{"formula": "CaLaAgS3", "sg": "Pnma", "xc": "DFT-r2SCAN", "avg. Bader charge (Ag) [e]": 0.24, "avg. Bader charge (Ca) [e]": 1.55, "avg. Bader charge (La) [e]": 1.92, "avg. Bader charge (S) [e]": -1.24}
{"formula": "orthorhombic Ba5Ca6", "sg": "Immm", "xc": "DFT-r2SCAN", "dNN(Ca–Ca) [Å]": 3.69, "minimum barium–calcium bond distance d_min [Å]": 3.84, "dNN(Ba–Ba) [Å]": 4.16}